Simulation summary

Task: estimate the MACE-MPA-0 (machine-learned potential) result for Ga4AlP5 (space group R3m).
Answer: B0 83 GPa

Q: What does DFT-PBE give for the (100) surface plane of marcasite-type ruthenium diarsenide (space group Pnnm) (10.9 Å thick)?
A: The WF is 4.7 eV.